- GdP2Y in R-3m, (0001)-plane biaxial strain: -1.2%: r²SCAN total magnetic moment per atom 1.75 μB per atom
- Cu2S5Sr2U in C2/m, sheared by +4.5% between the [001] and [010] axes: optPBE-vdW total magnetic moment per atom 0.20 μB per atom